compound; space group; theory; result
ScZrNiCu; Amm2; DFT-r2SCAN; "plasma frequency 3.21 eV; rms Fermi velocity 3.00 ×10⁵ m/s; resistivity times mean free path 15.5 ×10⁻¹⁶ Ω m²; lowest plasma frequency 2.92 eV; highest plasma frequency 3.49 eV; resistivity times mean free path along best axis 12.9 ×10⁻¹⁶ Ω m²"
MgNi4Ga8; I4/mmm; DFT-r2SCAN; "plasma frequency 4.67 eV; rms Fermi velocity 5.38 ×10⁵ m/s; resistivity times mean free path 13.5 ×10⁻¹⁶ Ω m²; lowest plasma frequency 3.96 eV; highest plasma frequency 4.98 eV; resistivity times mean free path along best axis 12.1 ×10⁻¹⁶ Ω m²"
La2Au5Ge3; Ibam; DFT-r2SCAN; "plasma frequency 3.27 eV; rms Fermi velocity 4.68 ×10⁵ m/s; resistivity times mean free path 22.8 ×10⁻¹⁶ Ω m²; lowest plasma frequency 3.20 eV; highest plasma frequency 3.33 eV; resistivity times mean free path along best axis 22.0 ×10⁻¹⁶ Ω m²"
Y8As3Te4Se; R-3m; r2SCAN+rVV10; "plasma frequency 3.31 eV; rms Fermi velocity 5.56 ×10⁵ m/s; resistivity times mean free path 26.8 ×10⁻¹⁶ Ω m²; lowest plasma frequency 2.52 eV; highest plasma frequency 3.65 eV; resistivity times mean free path along best axis 22.6 ×10⁻¹⁶ Ω m²"
SrCu4Ge2; Cmmm; DFT-r2SCAN; "plasma frequency 6.09 eV; rms Fermi velocity 8.57 ×10⁵ m/s; resistivity times mean free path 11.8 ×10⁻¹⁶ Ω m²; lowest plasma frequency 5.60 eV; highest plasma frequency 6.53 eV; resistivity times mean free path along best axis 11.1 ×10⁻¹⁶ Ω m²"
La3Ni2Zn7; R-3m; DFT-r2SCAN; "plasma frequency 3.27 eV; rms Fermi velocity 4.05 ×10⁵ m/s; resistivity times mean free path 19.6 ×10⁻¹⁶ Ω m²; lowest plasma frequency 2.85 eV; highest plasma frequency 3.47 eV; resistivity times mean free path along best axis 17.5 ×10⁻¹⁶ Ω m²"
Ba3Pt2Zn2As4; P-3m1; r2SCAN+rVV10; "plasma frequency 3.28 eV; rms Fermi velocity 4.36 ×10⁵ m/s; resistivity times mean free path 27.9 ×10⁻¹⁶ Ω m²; lowest plasma frequency 0.29 eV; highest plasma frequency 4.02 eV; resistivity times mean free path along best axis 18.8 ×10⁻¹⁶ Ω m²"
Ru3PtAl4; R-3m; DFT-r2SCAN; "plasma frequency 5.85 eV; rms Fermi velocity 8.21 ×10⁵ m/s; resistivity times mean free path 12.2 ×10⁻¹⁶ Ω m²; lowest plasma frequency 5.29 eV; highest plasma frequency 6.11 eV; resistivity times mean free path along best axis 11.4 ×10⁻¹⁶ Ω m²"
La4Pt3Cu; Pm; DFT-r2SCAN; "plasma frequency 3.23 eV; rms Fermi velocity 3.49 ×10⁵ m/s; resistivity times mean free path 17.7 ×10⁻¹⁶ Ω m²; lowest plasma frequency 2.94 eV; highest plasma frequency 3.63 eV; resistivity times mean free path along best axis 13.7 ×10⁻¹⁶ Ω m²"
CaLaSi; Pnma; DFT-r2SCAN; "plasma frequency 1.10 eV; rms Fermi velocity 2.25 ×10⁵ m/s; resistivity times mean free path 104 ×10⁻¹⁶ Ω m²; lowest plasma frequency 0.70 eV; highest plasma frequency 1.30 eV; resistivity times mean free path along best axis 81.6 ×10⁻¹⁶ Ω m²"
LaCo2BC; Cmcm; DFT-r2SCAN; "plasma frequency 2.25 eV; rms Fermi velocity 2.00 ×10⁵ m/s; resistivity times mean free path 21.5 ×10⁻¹⁶ Ω m²; lowest plasma frequency 2.07 eV; highest plasma frequency 2.49 eV; resistivity times mean free path along best axis 17.1 ×10⁻¹⁶ Ω m²"
Ta5Ge3; I4/mcm; DFT-r2SCAN; "plasma frequency 4.01 eV; rms Fermi velocity 5.23 ×10⁵ m/s; resistivity times mean free path 16.7 ×10⁻¹⁶ Ω m²; lowest plasma frequency 3.85 eV; highest plasma frequency 4.08 eV; resistivity times mean free path along best axis 16.2 ×10⁻¹⁶ Ω m²"
Ca2TiNbN4; P2/m; DFT-r2SCAN; "plasma frequency 4.11 eV; rms Fermi velocity 5.63 ×10⁵ m/s; resistivity times mean free path 16.8 ×10⁻¹⁶ Ω m²; lowest plasma frequency 3.75 eV; highest plasma frequency 4.40 eV; resistivity times mean free path along best axis 15.2 ×10⁻¹⁶ Ω m²"
HfCrAl; Amm2; DFT-r2SCAN; "plasma frequency 2.05 eV; rms Fermi velocity 2.01 ×10⁵ m/s; resistivity times mean free path 25.3 ×10⁻¹⁶ Ω m²; lowest plasma frequency 2.02 eV; highest plasma frequency 2.08 eV; resistivity times mean free path along best axis 23.9 ×10⁻¹⁶ Ω m²"
La2Ni2Ge; Immm; DFT-r2SCAN; "plasma frequency 2.51 eV; rms Fermi velocity 3.80 ×10⁵ m/s; resistivity times mean free path 31.5 ×10⁻¹⁶ Ω m²; lowest plasma frequency 2.35 eV; highest plasma frequency 2.77 eV; resistivity times mean free path along best axis 27.9 ×10⁻¹⁶ Ω m²"
Ca2IrPd3As4; P-4m2; DFT-r2SCAN; "plasma frequency 3.73 eV; rms Fermi velocity 4.62 ×10⁵ m/s; resistivity times mean free path 18.2 ×10⁻¹⁶ Ω m²; lowest plasma frequency 3.04 eV; highest plasma frequency 4.03 eV; resistivity times mean free path along best axis 15.3 ×10⁻¹⁶ Ω m²"
Ti5TaIn2; I4/mmm; DFT-r2SCAN; "plasma frequency 2.54 eV; rms Fermi velocity 2.46 ×10⁵ m/s; resistivity times mean free path 21.8 ×10⁻¹⁶ Ω m²; lowest plasma frequency 1.38 eV; highest plasma frequency 2.95 eV; resistivity times mean free path along best axis 16.5 ×10⁻¹⁶ Ω m²"
BaAgGe; Pmma; DFT-r2SCAN; "plasma frequency 3.41 eV; rms Fermi velocity 6.56 ×10⁵ m/s; resistivity times mean free path 29.3 ×10⁻¹⁶ Ω m²; lowest plasma frequency 2.49 eV; highest plasma frequency 4.71 eV; resistivity times mean free path along best axis 16.4 ×10⁻¹⁶ Ω m²"
LaTcRhSi2; I-4m2; DFT-r2SCAN; "plasma frequency 3.59 eV; rms Fermi velocity 4.47 ×10⁵ m/s; resistivity times mean free path 17.9 ×10⁻¹⁶ Ω m²; lowest plasma frequency 2.83 eV; highest plasma frequency 4.76 eV; resistivity times mean free path along best axis 10.7 ×10⁻¹⁶ Ω m²"
Pd3Be; Cmcm; DFT-r2SCAN; "plasma frequency 5.38 eV; rms Fermi velocity 6.94 ×10⁵ m/s; resistivity times mean free path 12.1 ×10⁻¹⁶ Ω m²; lowest plasma frequency 4.64 eV; highest plasma frequency 6.25 eV; resistivity times mean free path along best axis 9.42 ×10⁻¹⁶ Ω m²"
SrSnS2F; P4/nmm; DFT-r2SCAN; "plasma frequency 3.54 eV; rms Fermi velocity 7.61 ×10⁵ m/s; resistivity times mean free path 29.9 ×10⁻¹⁶ Ω m²; lowest plasma frequency 0.09 eV; highest plasma frequency 4.34 eV; resistivity times mean free path along best axis 20.0 ×10⁻¹⁶ Ω m²"
Ir2ZnGe; P4/mmm; DFT-r2SCAN; "plasma frequency 4.83 eV; rms Fermi velocity 6.19 ×10⁵ m/s; resistivity times mean free path 17.9 ×10⁻¹⁶ Ω m²; lowest plasma frequency 4.35 eV; highest plasma frequency 5.05 eV; resistivity times mean free path along best axis 15.9 ×10⁻¹⁶ Ω m²"
BaSrAu2Sb2; P-3m1; r2SCAN+rVV10; "plasma frequency 1.13 eV; rms Fermi velocity 7.63 ×10⁵ m/s; resistivity times mean free path 323 ×10⁻¹⁶ Ω m²; lowest plasma frequency 0.36 eV; highest plasma frequency 1.36 eV; resistivity times mean free path along best axis 230 ×10⁻¹⁶ Ω m²"
Ca2MnIr4P3; P-4m2; DFT-r2SCAN; "plasma frequency 2.17 eV; rms Fermi velocity 2.91 ×10⁵ m/s; resistivity times mean free path 33.6 ×10⁻¹⁶ Ω m²; lowest plasma frequency 1.81 eV; highest plasma frequency 2.33 eV; resistivity times mean free path along best axis 29.6 ×10⁻¹⁶ Ω m²"
Sc3GeN; Cmcm; DFT-r2SCAN; "plasma frequency 3.37 eV; rms Fermi velocity 3.57 ×10⁵ m/s; resistivity times mean free path 18.6 ×10⁻¹⁶ Ω m²; lowest plasma frequency 1.43 eV; highest plasma frequency 5.18 eV; resistivity times mean free path along best axis 8.54 ×10⁻¹⁶ Ω m²"
SrMg2Au2Zn2; R-3m; DFT-r2SCAN; "plasma frequency 5.81 eV; rms Fermi velocity 8.04 ×10⁵ m/s; resistivity times mean free path 12.8 ×10⁻¹⁶ Ω m²; lowest plasma frequency 3.91 eV; highest plasma frequency 6.55 eV; resistivity times mean free path along best axis 10.4 ×10⁻¹⁶ Ω m²"
CuGe13Si17P; Pm; DFT-r2SCAN; "plasma frequency 0.86 eV; rms Fermi velocity 2.83 ×10⁵ m/s; resistivity times mean free path 210 ×10⁻¹⁶ Ω m²; lowest plasma frequency 0.41 eV; highest plasma frequency 1.06 eV; resistivity times mean free path along best axis 157 ×10⁻¹⁶ Ω m²"
Pt3Si2; Cmcm; DFT-r2SCAN; "plasma frequency 5.57 eV; rms Fermi velocity 7.83 ×10⁵ m/s; resistivity times mean free path 13.0 ×10⁻¹⁶ Ω m²; lowest plasma frequency 4.34 eV; highest plasma frequency 7.19 eV; resistivity times mean free path along best axis 8.31 ×10⁻¹⁶ Ω m²"
Laves phase CsBi2; Fd-3m; r2SCAN+rVV10; "plasma frequency 6.14 eV; rms Fermi velocity 11.1 ×10⁵ m/s; resistivity times mean free path 15.1 ×10⁻¹⁶ Ω m²"
Ti3SnO; Cmcm; DFT-r2SCAN; "plasma frequency 3.22 eV; rms Fermi velocity 2.90 ×10⁵ m/s; resistivity times mean free path 14.5 ×10⁻¹⁶ Ω m²; lowest plasma frequency 2.47 eV; highest plasma frequency 3.80 eV; resistivity times mean free path along best axis 10.9 ×10⁻¹⁶ Ω m²"
BaPt2P2; I4/mmm; DFT-r2SCAN; "plasma frequency 4.86 eV; rms Fermi velocity 6.22 ×10⁵ m/s; resistivity times mean free path 15.0 ×10⁻¹⁶ Ω m²; lowest plasma frequency 3.87 eV; highest plasma frequency 5.29 eV; resistivity times mean free path along best axis 13.7 ×10⁻¹⁶ Ω m²"
Y3IrPt2In2Sn; Amm2; DFT-r2SCAN; "plasma frequency 3.53 eV; rms Fermi velocity 3.81 ×10⁵ m/s; resistivity times mean free path 17.2 ×10⁻¹⁶ Ω m²; lowest plasma frequency 2.89 eV; highest plasma frequency 4.43 eV; resistivity times mean free path along best axis 11.1 ×10⁻¹⁶ Ω m²"